We ran HSE06 on the (110) facet of magnesium zinc telluride MgZn₂Te₃ (C222₁, no. 20) (11.8 Å film) and found that its surface energy is 0.42 J m⁻².
We ran PBEsol on CsRbH2Br2Cl2 (C2) and found that its ε_∞ (isotropic average) is 2.710 and its static refractive index n(0) averaged over directions is 1.646.